DFT results

LuSc(BO₃)₂ in R3̄ / r2SCAN meta-GGA / formation energy -3.30 eV atom⁻¹
Ge₇Se₆Br₂ in R3m / r²SCAN+rVV10 / formation energy -0.16 eV atom⁻¹